First-principles data

crystal  symmetry  case  theory  remark  result
amorphous InGaZnO<sub>4</sub> with a low mass density of 5.53 g cm⁻³  -  Ga atom (bonded to 4 O; 3.59 Å from the defect) at an O vacancy (charge 0; the missing O was bonded to 1 In, 1 Ga and 2 Zn; nearest metals Ga at 1.6 Å, Zn at 1.8 Å, In at 2.2 Å, Zn at 2.6 Å and Ga at 3.5 Å)  r²SCAN  not checked against measurements; a learned potential made the glass; with the core hole its sign may differ  Ga 1s XPS binding energy shift (initial-state approximation) referenced to the mean of all Ga sites in the defect-free film -0.07 eV; Ga 1s binding energy shift without final-state effects, relative to the same atom in the absence of the defect -0.04 eV
the reaction CH2CO* → CH2C* + O* on Rh(111)  -  -  harmonic transition-state theory on r²SCAN+rVV10//rev-vdW-DF2  the same calculation in rev-vdW-DF2 missed its lab check on barriers; the slab's lower magnetic state isn't used  log10(k<sub>f</sub>/s⁻¹) at 200 °C -1.7; log10(k<sub>f</sub>/s⁻¹) at 300 °C 0.9; log10(k<sub>f</sub>/s⁻¹) at 400 °C 2.7; lg(k<sub>rev</sub>/s⁻¹) at 300 °C, site-normalised, unit coverages -2.2; log10 γ at 300 °C, γ = reaction probability per gas-surface collision -0.1
N at the asymmetric 52.2° grain boundary (3 -4 0)/(2 -11 10) (Σ75) in fcc Ir  -  lowest arrangement found, 3.61 solute atoms per nm²  r²SCAN  not checked against measurements; the solute changed the boundary's structure  per-solute average segregation energy vs. the ground-state site in bulk Ir, negative if bound -1.98 eV
fourth transition state in the aqueous cleavage of the Si-O bond of SiF3-OSi(OH)3 (a cluster model of SiO2) by water  -  3 further explicit waters, in pure water, associative path; at this point: Si-O breaks  B3LYP-D4/C-PCM  -  Si–O(leaving group) distance 2.211 angstrom; absolute value of the imaginary frequency 111 cm^-1
bare (111) surface of Cu<sub>2</sub>O  -  ordered monolayer of the phosphonic acid C6H6F9O3P (R-PO(OH)2 → RPO3H* + H*, R = 1H,1H,2H,2H-perfluorohexyl, H* on a surface anion), surface density 2.15 molecules per nm², 2 in each cell  rev-vdW-DF2  this kind of calculation missed its lab check; such changes were mostly too negative; a non-stoichiometric surface may be more stable; a proton has passed between the heads, so the equation gives their average form; includes a rearrangement of the surface  ΔΦ (vacuum level shift, no band bending) -0.10 eV
gaseous IrF(CO)2  -  name: dicarbonylfluoroiridium  binary-encounter-Bethe (BEB) theory on Hartree-Fock orbitals with an ωB97M-V threshold  not checked against measurements; Hartree-Fock's electronic state may differ from DFT's  total EI cross section (10 eV) 0.0308 Å²; total EI cross section (12 eV) 0.275 Å²; total EI cross section (15 eV) 1.07 Å²; total EI cross section (20 eV) 2.62 Å²; total EI cross section (30 eV) 5.97 Å²; total EI cross section (50 eV) 9.27 Å²
gas-phase reaction GeCl3(NEtMe) → GeCl2(NEtMe) + Cl  -  -  a collision-limit estimate on PBE0-D3(BJ)  not checked against measurements  upper bound on log10(k∞/s⁻¹) at 200 °C -22.2; upper bound on log10(k∞/s⁻¹) at 300 °C -15.3; upper bound on log10(k∞/s⁻¹) at 400 °C -10.5
an interstitial N2 molecule in amorphous In-Ga-Zn oxide (In:Ga:Zn = 3:1:2)  -  Fermi level at the conduction band minimum, against N2 gas  HSE  a learned potential made the glass; not checked against measurements; without dispersion  standard deviation of the formation energy across sites adjacent to voids in charge state 0 0.72 eV
α-cristobalite SiO<sub>2</sub>(101) with 4.9 single Si-OH groups per nm²  -  reaction O-MoCl4* + HCOOH → O-MoCl3(O2CH)* + HCl (co-reactant's ligand exchange; following O-H* + MoCl5 → O-MoCl4* + HCl; the grafted Mo is bonded to one O of the surface), A = 1.63 nm² per surface cell  RPBE//r²SCAN+rVV10  not checked against measurements; includes a rearrangement after desorption  E<sub>des</sub> (product) -0.49 eV
gaseous AlMe2(nBu)⁻  -  doublet, anion of: butyldimethylaluminium  ωB97X-D3(BJ)  the ion is at best metastable  E<sub>ZPE</sub> 5.205 eV
antimony-doped R3m InGaZnO<sub>4</sub> with a dopant concentration of 1.4×10²¹ cm⁻³ (11.1% of the zinc sites)  -  crystalline, Ga and Zn in distinct layers, ordered neutral dopants, lattice constants fixed at pristine r2SCAN values, SOC neglected  TASK on r²SCAN geometries  not checked against measurements  mean energy of the Sb p level in the conduction band (above the valence band edge) 5.68 eV; bottom of the Sb p level in the conduction band (above the valence band edge) 5.11 eV; top of the Sb p level in the conduction band (above the valence band edge) 6.45 eV; filling of the Sb p level in the conduction band 0.0 %; share on Sb of the Sb p level in the conduction band 33 %
layered hexagonal (held flat) Al0.67Sc0.33N with Ge on 6.25% of the cation sites and compensating vacancies on 2.08% of the cation sites  -  stress-free, one quasi-random Al28Sc16Ge3N48 cell  HSE06 on r²SCAN+rVV10 geometries  this method missed its lab check  calculated E<sub>g</sub> (counting any defect levels) 3.17 eV
wurtzite GaN  -  Cr atom occupying a Ga lattice site (Cr<sub>Ga</sub>), charge +1, spin 1, about C3v symmetry, nucleus: N with 4 Ga at 1.94 to 1.95 Å, 3.75 Å from the atom with the most spin, mean of 6 alike  r²SCAN on HSE06 geometries  in a test radical the isotropic part was over 25% off the all-electron value  isotropic ¹⁴N hfcc 0.56 MHz; ¹⁴N dipolar HFCC A<sub>dip</sub> (A∥ = A<sub>iso</sub> + 2A_dip) 0.12 MHz
OH on free-standing graphene  -  molecularly adsorbed at 0.77 per nm²  r²SCAN+rVV10  -  adsorption-induced deformation energy of the surface 1.16 eV; adsorbate distortion energy 0.00 eV; adsorbate-slab interaction energy, excluding deformation energies -1.74 eV; non-local van der Waals contribution to the adsorption energy -0.09 eV; adsorption-induced change in zero-point energy 0.16 eV; highest harmonic vibrational frequency of the adsorbate 3742 cm^-1
bare NiAl(110)  -  surface Ni atom (bonded to H, 6 Al and 4 Ni, and to B of the adsorbate; 0.1 Å below the adsorbate-free surface's top heavy atom) beside intact adsorbed BH3, coverage 1.08 per nm²  PBEsol ΔSCF on r²SCAN+rVV10 geometries  its lab check passed, but had no case like this  binding energy of the Ni 2p3/2 photoemission line (zero at the Fermi level, calibrated using one measured line) 852.89 eV; ΔE<sub>B</sub>(Ni 2p3/2) relative to the substrate line 0.02 eV
Cr adatom on a free-standing graphene monolayer with one missing C atom  -  at the top of the penetration barrier  r²SCAN+rVV10  -  distance of the atom from the monolayer mid-plane 0.37 angstrom; Q<sub>B</sub>(Cr) 1.20 e; Hirshfeld atomic spin moment, Cr 2.39 μ_B; total magnetisation 2 μ_B; shortest Cr–C interatomic distance 1.76 angstrom; structural deformation energy of the sheet 2.44 eV
Si-doped t-Hf<sub>0.5</sub>Zr<sub>0.5</sub>O<sub>2</sub> (P42/nmc, 6.25% Si on cation sites)  -  lattice-matched to the polar phase's (111) plane under -1% biaxial strain, own minimum-energy orientation, cation disorder from a single Hf<sub>15</sub>Zr<sub>15</sub>Si<sub>2</sub>O<sub>64</sub> SQS  r²SCAN  not checked against measurements; the tetragonal cell is distorted, and is tetragonal only on average  shortest pseudocubic lattice parameter 5.070 angstrom; pseudocubic lattice parameter b<sub>pc</sub>, with a<sub>pc</sub> ≤ b<sub>pc</sub> ≤ c<sub>pc</sub> 5.096 angstrom; max(a<sub>pc</sub>, b<sub>pc</sub>, c<sub>pc</sub>) 5.236 angstrom
gas-phase reaction AsH2(OMe) → AsH + MeOH  -  -  PBE0-D3(BJ)  -  magnitude of the imaginary frequency at the transition state 1500 cm^-1; transition-state As-H bond length (bond being broken) 1.663 angstrom; transition-state As-O bond length (bond being broken) 2.015 angstrom; r‡(O···H), forming 1.266 angstrom
the gas-phase dissociative ionization e⁻ + CF2ClBr → CFClBr⁺ + F + 2 e⁻  -  -  ωB97M-V//ωB97X-D3(BJ)  -  E<sub>th</sub> (thermochemical, 0 K) 12.93 eV
diamond cubic Si  Fd-3m  P on Si's site  HSE  a further charge may be stable; this method missed its lab check  most positive stable charge 1 e; lowest stable charge state q 0.00 e
polar o-ZrO<sub>2</sub> with 3.12% of the cations replaced by Be and 1.56% of the O sites left vacant as compensation  -  Zr<sub>31</sub>BeO<sub>63</sub> SQS (one configuration), (001) film, in-plane strain -2% biaxial, single domain, long axis labelled 1, polarization axis labelled 3 with its sense taken from the fluorite parent  GGA-PBEsol  not checked against measurements  e<sub>31</sub> -0.63 C/m2; e<sub>32</sub> -1.90 C/m2; e<sub>15</sub> 0.13 C/m2; e<sub>24</sub> 0.89 C/m2
gaseous 2-dimethylaminoethanol (Hdmae)  -  C atom (bonded to 2 H, N and C), isolated molecule  PBEsol ΔSCF on r²SCAN+rVV10 geometries  -  E<sub>B</sub>(C 1s) (E<sub>vac</sub> = 0, calibrated to one experimental line) 291.45 eV; C 1s chemical shift referenced to the carbon atom bonded to 4 H in the free CH<sub>4</sub> molecule 0.61 eV
the gas-phase ion-pair formation e⁻ + SeF3 → SeF2⁺ + F⁻ + e⁻  -  -  B2GP-PLYP-D3(BJ)//ωB97X-D3(BJ)  not checked against measurements  E<sub>th</sub> (thermochemical, 0 K) 9.11 eV
amorphous In-Ga-Zn-O (In:Ga:Zn = 2:2:1)  -  O atom (bonded to 2 In and 1 Zn; 3.06 Å from the defect) at interstitial H (charge -1; as H on metal; nearest metals Zn at 1.6 Å, In at 2.3 Å, In at 2.6 Å, Ga at 3.4 Å and In at 3.6 Å)  LAK on r²SCAN geometries  such values missed their lab check; a learned potential made the glass; usually not the lowest form at this charge  nuclear quadrupole coupling constant C_Q of ¹⁷O 3.46 MHz
the aqueous cleavage of the Si-N bond of Si(NH2)2F-NHSiH3 (a cluster model of silicon nitride) by HF  -  2 further explicit waters, etchant at 1 mol/L, an alternative to the lowest path found, associative path  r²SCAN-D4/SMD//B3LYP-D4  this method missed its lab check; the vibrations don't confirm a saddle; ωB97M-V's Si-N barriers are far below those from measured etch rates  activation free energy at 25 °C (largest rise from the reactants or any earlier minimum) 48.5 kJ/mol
3C-SiC  F-43m  F on C's site, charge +3  r²SCAN  rough, as a distortion around the defect is nearly unstable  smallest eigenvalue of the on-site force-constant matrix of F 3.2 eV/Å²; intermediate principal value of the onsite force-constant tensor Φ<sub>ii</sub> of the fluorine atom 3.2 eV/Å²; maximum principal value of the onsite force-constant tensor Φ<sub>ii</sub> of the fluorine atom 4.1 eV/Å²
the aqueous cleavage of the Si-N bond of Si(NHSiH3)(NH2)2-NH2 (a cluster model of silicon nitride) by water (helped by H3PO4)  -  3 further explicit waters, etchant at 1 mol/L, associative path  r²SCAN-D4/SMD//B3LYP-D4  this method missed its lab check; the change with temperature is unreliable; ωB97M-V's Si-N barriers are far below those from measured etch rates  lg(k/s⁻¹) per bond from Eyring theory at 80 °C and c(etchant) = 1 mol/L 8.7; lg(k/s⁻¹) per bond from Eyring theory at 160 °C and c(etchant) = 1 mol/L 8.9
wurtzite Al<sub>0.75</sub>Sc<sub>0.25</sub>N containing 12.5 at.% lanthanum relative to total cations  -  fully relaxed, single Al<sub>30</sub>Sc<sub>12</sub>La<sub>6</sub>N<sub>48</sub> SQS  r²SCAN+rVV10  this method missed its lab check  squared thickness-mode coupling factor k_t² 13.8 %
tetragonal Hf<sub>2</sub>Si  I4/mcm  no grain boundaries, completely diffuse surface scattering, orientation average  r²SCAN+SOC + a Boltzmann size-effect model  not checked against measurements; its bulk resistivity comes from a calculation that missed its lab check  295 K resistivity of a 5 nm-thick film 54.8 micro-ohm cm; 295 K resistivity of a 10 nm-thick film 41.7 micro-ohm cm; 295 K resistivity of a 20 nm-thick film 34.7 micro-ohm cm; 295 K resistivity of a 50 nm-thick film 30.4 micro-ohm cm
B- and P-doped silica glass with B:P:Si = 3:2:14 (simulated as Si<sub>28</sub>B<sub>6</sub>P<sub>4</sub>O<sub>75</sub>)  -  one Cl2 molecule, at rest in the lowest-energy site of one cell, centered 2.87 Å from the nearest atom of the pristine glass, shortest contact Cl–O 2.40 Å  r²SCAN+rVV10  the glass is a bond-switching model  harmonic wavenumber ν̃ of the highest-frequency guest mode in a rigid glass matrix 490 cm^-1; rigid-host harmonic frequency ω of guest mode 2 (in descending order of frequency) 170 cm^-1; 3rd highest harmonic normal-mode frequency of the gas species with the glass network fixed 150 cm^-1; 4th highest harmonic eigenfrequency of the guest with the glass immobilised 130 cm^-1; 5th highest harmonic eigenfrequency of the guest with the glass immobilised 110 cm^-1; 6th highest harmonic eigenfrequency of the guest with the glass immobilised 100 cm^-1
5-layer stack of H-MoTe2 in AbA BcB CaC AbA BcB stacking  -  anion positions in capital letters, lowest atomic plane first  DFT-LDA  not checked against measurements  lattice parameter fixed to that of the isolated monolayer 3.465 angstrom; electrostatic potential jump from the vacuum below to the vacuum above -278.4 mV; P_2D (out of plane, positive upward) -2.465 pC/m
α-Al<sub>2</sub>O<sub>3</sub>  -  H atom occupying an O lattice site (H<sub>O</sub>), relaxed off-site H, interstitial–vacancy-like configuration, defect charge -1  GGA-PBEsol  -  shortest H–Al distance among the neighbors of H and of its initial site 1.63 angstrom; H–Al stretching force constant for the nearest Al among the neighbors of H and of its initial site 7.2 eV/Å²; d(H–Al) for the 2nd closest Al neighboring H or its starting site 1.76 angstrom; H–Al stretching force constant for the 2nd nearest Al atom among the neighbors of H and of its initial site 1.5 eV/Å²; distance r(H–O) to the 2 nearest O atoms adjacent to H or to its site before relaxation 2.08 angstrom; H–O bond-stretching force constant k (2 closest O among the neighbours of H and of its original site) 4.5 eV/Å²